Crystal  Symmetry  Functional  Result
Cl6 Hg1 Zn2  C2/m, monoclinic  r2SCAN+rVV10  formation enthalpy -1.18 eV/atom
Cl6 Pd1 Tc1  P-31c, trigonal  r2SCAN+rVV10  V/N 23.6 Å³/atom